Calculated properties

Au_2 cluster on Si(111):H with each top-layer Si atom bonded to one H, putative ground state, reactive adsorption included by HSE06+D3(BJ)//r²SCAN+rVV10 (remark: the same calculation in r2SCAN+rVV10 missed its lab check; it reacts with the surface, and a lower structure may well be missing) => binding energy per atom relative to isolated adatoms (positive = bound) 1.49 eV, binding energy per atom relative to free atoms (positive = bound) 2.39 eV
cluster of 3 Pt atoms on TiN(111) where the next N layer is replaced in full by F, putative ground state, reactive adsorption included by r²SCAN+rVV10 (remark: this method missed its lab check; may include a change of the surface itself; it reacts with the surface, and a lower structure may well be missing; an idealized termination) => binding energy per atom relative to isolated adatoms (positive = bound) 0.77 eV, ΔE per atom relative to bulk metal 1.61 eV, binding energy per atom relative to free atoms (positive = bound) 4.50 eV